First-principles data

CuKLa2S4 (#63) was studied in r2SCAN+rVV10, where its elastic constant (C11) equals 101 GPa, its elastic constant (C12) equals 33.3 GPa, its elastic constant (C13) equals 25.5 GPa, its elastic constant (C22) equals 70.0 GPa, its elastic constant (C23) equals 40.1 GPa and its elastic constant (C33) equals 89.4 GPa.
BiGa5Mg6 (#65) was studied in DFT (r2SCAN), where its elastic constant (C44) equals 6.9 GPa, its elastic constant (C55) equals 12.9 GPa and its elastic constant (C66) equals 21.1 GPa.
Mg2Sn2As3P (C2) was studied in r2SCAN+rVV10, where its elastic constant (C44) equals 33.4 GPa, its elastic constant (C55) equals 22.5 GPa, its elastic constant (C66) equals 35.8 GPa, its elastic constant (C15) equals -10.5 GPa, its elastic constant (C25) equals 1.0 GPa and its elastic constant (C35) equals 9.8 GPa.
Within DFT (r2SCAN), CaCo2Ga3 (P6/mmm) is found to have an elastic constant (C11) of 163 GPa, an elastic constant (C12) of 51.0 GPa, an elastic constant (C13) of 68.3 GPa, an elastic constant (C33) of 206 GPa and an elastic constant (C44) of 64.2 GPa.